Computed values

## amorphous-phase InGaZnO4, Ga atom (neighbours O at 1.85, 1.85 and 1.88 Å; nearest metal Zn at 2.69 Å; 1.95 Å from the defect) with the most spin in its sphere at an O vacancy (charge +1; the missing O was bonded to 1 In, 1 Ga and 1 Zn; nearest metals Zn at 1.9 Å, Ga at 2.0 Å, In at 2.6 Å, Ga at 2.6 Å and In at 2.9 Å)
LAK on r2SCAN geometries results
remark: not checked against measurements; a learned potential made the glass; it may ionize in a larger cell; the isotropic part lacks core polarization; this form is never the stable one in HSE06
isotropic ⁶⁹Ga hyperfine coupling: 2165 MHz
principal ⁶⁹Ga hyperfine value (smallest in size): 2086 MHz
principal ⁶⁹Ga hyperfine value (middle in size): 2087 MHz
principal ⁶⁹Ga hyperfine value (largest in size): 2323 MHz